First-principles data

Compound & System & Theory & Remark & Result \\
\hline
Ni(CH2CHCH2)(CH2CCH2) adsorbed on Si-terminated NiSi2(111) & - & rev-vdW-DF2 & - & closest Ni(ads)–Si(surf) contact 2.36 Å; nearest-neighbor distance from adsorbate Ni to surface Ni 2.53 Å; closest C(ads)–Si(surf) contact 1.92 Å; longest Ni-C bond length in the adsorbate 2.29 Å; r_max(C–C), adsorbate-internal bonds 1.50 Å \\
Ni(cyclo[C(CHCH3)CHCHCHCH])(EtCp) adsorbed on Ni-terminated δ-Ni2Si(100) (axes b < a < c) & - & rev-vdW-DF2 & - & closest Ni(ads)–Si(surf) contact 2.31 Å; nearest-neighbor distance from adsorbate Ni to surface Ni 2.56 Å; closest C(ads)–Ni(surf) contact 2.03 Å; r_max(C–C), adsorbate-internal bonds 1.53 Å; longest Ni-C bond length in the adsorbate 2.22 Å \\
Ni(NO)* on Ni/Si-terminated NiSi(111) & - & rev-vdW-DF2 & some starts fell apart, so it may be short-lived & closest Ni(ads)–Si(surf) contact 2.28 Å; nearest-neighbor distance from adsorbate Ni to surface Ni 2.55 Å; Ni–N bond distance in the adsorbate 1.68 Å; N–O bond distance in the adsorbate 1.17 Å \\
NiCp2 adsorbed on bare CoSi2(111), ending in a Si-Co-Si trilayer & coverage 0.91 per nm², intact & rev-vdW-DF2 & partly dissociated, with a bond stretched by over 18% & shortest bond length between an Ni atom of the adsorbate and an Si atom of the surface 2.30 Å \\